DFT results

BaMg5Pt2(010) surface [Immm, orthorhombic], 8.2 Å slab | HSE12s (remark: doubtful: it includes the strain energy of another functional's geometry) | surface energy per unit area: 0.7 J/m²
Ti2Rh [I4/mmm] | optPBE-vdW | electronic density of states near the Fermi level (within about 0.4 eV): 0.675 states/eV per atom
ordered Sb2Se0.5Te2.5 [R3m, rhombohedral] | LDA (remark: doubtful: it includes the strain energy of another functional's geometry) | formation energy from the elements: -0.1 eV atom⁻¹
tetragonal lead titanate, Sb_{Pb} center, site fraction 1/8 | r2SCAN+rVV10 (remark: doubtful) | M_tot per cell: 1 Bohr magnetons
MgAlB4 [P6/mmm], Sn substituting for Al, 1 in 4 | r²SCAN | unit-cell edge length a: 3.062 Å | c-axis length: 6.830 Å | mean dopant-site bond length (CN = 12): 2.447 Å | ΔV_atom/V_atom: 4.142 %
CrPt [P4/mmm] | LDA | electronic density of states near the Fermi level (within about 0.4 eV): 1.236 states/eV per atom | spin polarisation near the Fermi level: 11.96 % | max. atomic spin moment m_s: 0.421 Bohr magnetons [measured: CrPt (CuAuI type, P4/mmm): ordered moment = 2.24 μB (for Cr, 300 K, atomically ordered)]
Zr2Pd4ZnAl [P-3m1, trigonal], neutral V_{Zn} center, supercell of 72 atoms | r²SCAN | electronic density of states near the Fermi level (within about 0.4 eV): 0.538 states/eV per atom
L10 NiFe [P4/mmm, tetragonal], Pd_{Fe} center, 12.5% Pd doping | PBEsol | unit-cell edge length a: 2.496 Å | c-axis length: 3.547 Å | mean dopant-site bond length (CN = 12): 2.530 Å | ΔV_atom/V_atom: 2.521 %
L12 FePd3 [Pm-3m, cubic], Rh_{Fe} center, site fraction 1/8 | PBEsol | unit-cell edge length a: 3.831 Å | mean dopant-site bond length (CN = 12): 2.728 Å | ΔV_atom/V_atom: 0.391 %
Sr2CaPd4In3 [P-4m2, tetragonal] | r²SCAN | electronic density of states near the Fermi level (within about 0.4 eV): 0.521 states/eV per atom
Cr3C2 [R-3c], Fe substituting for Cr, 1 in 24 | PBEsol (remark: doubtful: the cells may be in different spin or electronic states, so their differences needn't come from the stated change) | substitution energy E_sub: 0.4 eV
ordered ZnSe0.25Te0.75 [P-43m, cubic], neutral Zn_{i} center, supercell of 32 atoms | PBEsol | calculated largest eigenvalue gap in the neighborhood of the Fermi level: 0.864 eV | calculated HOMO-LUMO energy gap ΔE_HL: 0.000 eV
Mg2Cd2Te3Se [C2] | HSE06 | formation energy from the elements: -0.9 eV atom⁻¹
Ti2Nb2CN3 [P4mm, tetragonal], neutral V_{Nb} center (next to 4 C and 2 N), supercell of 32 atoms | r2SCAN+SOC | electronic density of states near the Fermi level (within about 0.4 eV): 0.413 states/eV per atom
La2Ir2Cu [C2/m], Ba substituting for La, 1 in 12 | r²SCAN | electronic density of states near the Fermi level (within about 0.4 eV): 0.539 states/eV per atom
hafnium disulfide(001) surface [Fd-3m, cubic], 10.2 Å slab | PBEsol | surface energy per unit area: 0.6 J/m²
ZrNb4Mn5 [P4/mmm, tetragonal] | r²SCAN | electronic density of states near the Fermi level (within about 0.2 eV): 0.383 states/eV per atom
TaNbO5 [C2, monoclinic] | GW (G0W0@r2SCAN) | calculated largest eigenvalue gap in the neighborhood of the Fermi level: 4.221 eV | calculated HOMO-LUMO energy gap ΔE_HL: 4.221 eV
Sc4RhCu2Ga(10-10) surface [R-3m, rhombohedral], 4.0 Å slab | HSE06 | calculated E_g: 0.0 eV
MoRu6(001) surface [C2/m, monoclinic], 11.9 Å slab | optB88-vdW (remark: doubtful: it includes the strain energy of another functional's geometry) | surface energy per unit area: 3.0 J/m²
CsAgSnCl6 [P312] | r²SCAN | calculated minimum direct band gap: 2.308 eV
IrAsTe [P213], neutral As vacancy, 48-atom cell | HSE06 | calculated largest eigenvalue gap in the neighborhood of the Fermi level: 0.777 eV | calculated HOMO-LUMO energy gap ΔE_HL: 0.000 eV
BaRhO6I [P312, trigonal] | mBEEF (remark: doubtful: it includes the strain energy of another functional's geometry) | formation energy from the elements: -1.5 eV atom⁻¹
Nb2Sn3S7Se3 [Cm] | rVV10 | average volume per atom: 24 Å3/atom